Calculated properties

compound	symmetry	case	lab value	theory	remark	result
MnZnAl4Te8	C2	biaxial ε∥ = +1%, (001) plane	-	GGA-PBEsol	-	V/N 30.3 Å^3/atom
Fe	Fm-3m	-	Fe (Im-3m): Young's modulus = 210 GPa (welded); Fe (bcc, Im-3m): shear modulus = 81.6 GPa	LDA	doubtful	electronic DOS in a window of about ±0.2 eV centered on the Fermi energy 1.560 states/eV per atom; average electron speed at the Fermi level 3.903 10⁵ m/s; Voigt–Reuss–Hill shear modulus 201.7 GPa; Young's modulus (Voigt–Reuss–Hill average) 507.8 GPa; elastic tensor component C11 513.9 GPa; elastic tensor component C12 269.6 GPa